DFT results

Compound; Case; Method; Remark; Stable charge state (EF at VBM of orthorhombic Hf₀.₅Zr₀.₅O₂) [e]; Stable charge state (EF at CBM of orthorhombic Hf₀.₅Zr₀.₅O₂) [e]
an O vacancy near the interface of orthorhombic Hf0.5Zr0.5O2(100) on amorphous SiO2; 5.7 Å into the orthorhombic Hf0.5Zr0.5O2 from interface 2, at a site bonded to 2 Hf + 1 Zr; HISS; "one site in one model; shallow levels aren't counted; the defect moves or rebonds away from this site"; 2; -2